{"formula": "otherwise Cl-covered Si(001)-2×1", "case": "band of the Si-Cl stretch of Cl bonded to Si (one mode per cell) at the reacting site after the step SiHCl3(g) → SiHCl2* + Cl* (at the two atoms of one dimer (bare Si and bare Si)), 2.4 nm² cell", "xc": "GGA-PBEsol", "remark": "the product may have lower forms", "average length of the stretching bonds [Å]": 2.068}
{"formula": "hydroxylated α-Al₂O₃(0001) (15.3 bridging OH/nm²)", "case": "band of the Al-O stretch of O bonded to two Al and Ru (mixed with the Ru-O stretch of O bonded to two Al and Ru; one mode per cell) at the reacting site after the step O-H* + RuCp2 → O-Ru(C5H5)* + CpH, lateral cell size 1.4 nm²", "xc": "rev-vdW-DF2", "remark": "the product may have lower forms", "average length of the stretching bonds [Å]": 1.782}
{"formula": "pristine Ru(0001) slab", "case": "band of the antisymmetric C-H stretch of CH3 bonded to three Ru (one mode per cell) at the reacting site after the step AlMe2(OiPr) → AlMe(OiPr)* + Me*, lateral cell size 1.0 nm²", "xc": "r2SCAN+rVV10", "remark": "the product may have lower forms", "average length of the stretching bonds [Å]": 1.113, "Cartesian interatomic force constant along the bond [eV/Å²]": 25.4}
{"formula": "amorphous Si₃N₄ with 4.3 NH₂/nm² and 4.3 NH/nm²", "case": "band of the symmetric N-H stretch of hydrogen-bonded NH2 bonded to Si (mixed with the antisymmetric N-H stretch of weakly hydrogen-bonded NH2 bonded to Si; one mode per cell) at the reacting site before the step N-H* + HfCl4 → N-HfCl3* + HCl, lateral cell size 1.2 nm²", "xc": "r2SCAN+rVV10", "remark": "one small patch, and a learned potential made the glass", "average length of the stretching bonds [Å]": 1.008, "Cartesian interatomic force constant along the bond [eV/Å²]": 42.7, "proportion of the band due to the named motion [%]": 50, "H···N H-bond distance [Å]": 2.13}
{"formula": "(101) surface of α-cristobalite SiO₂ with 4.9 Q³ silanols/nm²", "case": "band of the antisymmetric C-H stretch of CH3 bonded to O (6 modes per cell) at the reacting site before the step O-Hf(OMe)3* → O-HfH(OMe)2* + H2C=O (earlier: Hf(OMe)4 monomer binds at O-H and loses OMe as MeOH), lateral cell size 1.6 nm²", "xc": "rev-vdW-DF2", "average length of the stretching bonds [Å]": 1.104}
{"formula": "bare Ir(111)", "case": "band of the C-C stretch of CH3 bonded to C (mixed with the bend of CH bonded to two C and Ru; one mode per cell) at the reacting site after the step Ru(EtCp)2 → C14H17Ru* + H* (Ru(EtCp)2 dissociates at a C-H bond of an ethyl's CH3), 1.0 nm² cell", "xc": "r2SCAN+rVV10", "remark": "the product may have lower forms", "average length of the stretching bonds [Å]": 1.530, "Cartesian interatomic force constant along the bond [eV/Å²]": 17.1, "proportion of the band due to the named motion [%]": 44}
{"formula": "ZrO₂(1̄11) (monoclinic, hydroxylated, 4.5 bridging OH/nm²)", "case": "band of the Hf-O stretch of O bonded to Hf and Zr (one mode per cell) at the reacting site before the step O-HfCl3* + H2O → O-HfCl2(OH)* + HCl (earlier: HfCl4 binds at O-H and loses Cl as HCl), lateral cell size 1.3 nm²", "xc": "GGA-PBEsol", "average length of the stretching bonds [Å]": 1.896}
{"formula": "hydroxylated monoclinic HfO2(-111), with 2.3 terminal OH and 2.3 bridging OH per nm²", "case": "band of the Hf-O stretch of OH bonded to Hf and Zn (one mode per cell) at the reacting site after the step O-H* + ZnEt2 → O-ZnEt* + C2H6, 1.3 nm² cell", "xc": "rev-vdW-DF2", "remark": "the product may have lower forms", "average length of the stretching bonds [Å]": 2.097}
{"formula": "2×1-reconstructed (100) face of germanium with each row consisting of identically oriented SH–Ge–Ge–H dimers", "case": "band of the Ge-S stretch of SH bonded to Ge (3 modes per cell) at the reacting site before the step S-H* + Hf(NMe2)4 → S-Hf(NMe2)3* + HNMe2, lateral cell size 1.3 nm²", "xc": "GGA-PBEsol", "average length of the stretching bonds [Å]": 2.249}
{"formula": "pristine Rh(111) slab", "case": "band of the Al-C stretch of CH3 bonded to Al (mixed with the rock of CH3 bonded to Al; one mode per cell) at the reacting site after the step AlMe3 → AlMe2* + Me*, lateral cell size 1.0 nm²", "xc": "r2SCAN+rVV10", "remark": "the product may have lower forms", "average length of the stretching bonds [Å]": 1.948, "Cartesian interatomic force constant along the bond [eV/Å²]": 12.1, "proportion of the band due to the named motion [%]": 48}
{"formula": "amorphous InGaZnO₄ surface carrying 6.9 × 10¹⁴ OH/cm²", "case": "band of the Al-O stretch of O bonded to Al, Ga and In (mixed with the Ga-O stretch of O bonded to Al, Ga and In; the higher in wavenumber of 2 such; one mode per cell) at the reacting site after the step O-H* + O-AlMe2* → (O)2AlMe* + CH4 (earlier: AlMe3 monomer binds at O-H and loses Me as CH4), lateral cell size 1.2 nm²", "xc": "rev-vdW-DF2", "remark": "one small patch, and a learned potential made the glass; the product may have lower forms", "average length of the stretching bonds [Å]": 1.813}
{"formula": "pristine Mo(110) slab", "case": "band of the symmetric Mo-C stretch of CH3 bonded to three Mo (one mode per cell) at the reacting site before the step Me* + H* → CH4 (earlier: CH4 dissociates at a bond to H), lateral cell size 1.1 nm²", "xc": "GGA-PBEsol", "average length of the stretching bonds [Å]": 2.308}
{"formula": "ZB ZnS(110) at a coverage of 1 H₂S per top-layer Zn (2/3 as H₂S*, 1/3 as SH* + H*)", "case": "band of the S-H stretch of weakly hydrogen-bonded SH2 bonded to Zn (the higher in wavenumber of 2 such; one mode per cell) at the reacting site before the step S-H* + HfCl4 → S-HfCl3* + HCl, lateral cell size 1.2 nm²", "xc": "r2SCAN+rVV10", "average length of the stretching bonds [Å]": 1.364, "Cartesian interatomic force constant along the bond [eV/Å²]": 21.0, "H···S H-bond distance [Å]": 2.51}
{"formula": "bare TiN(100) surface with no adsorbates", "case": "band of the antisymmetric Si-C stretch of CH3 bonded to Si (mixed with the rock of CH3 bonded to Si; the lower in wavenumber of 2 such; 2 modes per cell) at the reacting site after the step SiMe3Cl → SiMe3* + Cl*, lateral cell size 1.2 nm²", "xc": "r2SCAN+rVV10", "remark": "the product may have lower forms", "average length of the stretching bonds [Å]": 1.881, "Cartesian interatomic force constant along the bond [eV/Å²]": 13.3, "proportion of the band due to the named motion [%]": 54}
{"formula": "hydroxylated anatase TiO₂(001) surface (4.7 terminal OH/nm²)", "case": "band of the O-H stretch of hydrogen-bonded OH bonded to Ti (the higher in wavenumber of 2 such; one mode per cell), lateral cell size 1.3 nm²", "xc": "r2SCAN+rVV10", "remark": "the real surface's full reconstruction is left out", "average length of the stretching bonds [Å]": 0.997, "Cartesian interatomic force constant along the bond [eV/Å²]": 32.8, "H···O H-bond distance [Å]": 1.60}
{"formula": "pristine W(110) slab", "case": "band of the C-O stretch of O bonded to C and two W (the lower in wavenumber of 2 such; one mode per cell) at the reacting site after the step Mo(CO)6 → Mo(CO)5* + CO*, lateral cell size 1.1 nm²", "xc": "r2SCAN+rVV10", "remark": "the product may have lower forms", "average length of the stretching bonds [Å]": 1.393, "Cartesian interatomic force constant along the bond [eV/Å²]": 20.5, "proportion of the band due to the named motion [%]": 79}
{"formula": "Si₀.₅Ge₀.₅(100) dimer row with OH on Si and H on Ge in every dimer, alternating side to side", "case": "band of the symmetric Hf-Cl stretch of Cl bonded to Hf (one mode per cell) at the reacting site after the step O-H* + HfCl4 → O-HfCl3* + HCl, lateral cell size 1.2 nm²", "xc": "r2SCAN+rVV10", "remark": "one random arrangement of the alloy; the product may have lower forms", "average length of the stretching bonds [Å]": 2.329, "Cartesian interatomic force constant along the bond [eV/Å²]": 14.5}